formula, system, theory, remark, ¹¹⁵In quadrupolar coupling constant C_Q [MHz]
amorphous ternary oxide containing indium and zinc in a mole ratio of 5 to 1, "In atom (bonded to 6 O at 2.12 to 2.36 Å), quenched structure 3, no defects", LAK on r2SCAN geometries, "such values missed their lab check, which had only other elements; a learned potential made the glass; the sign means little, as η is near 1", 94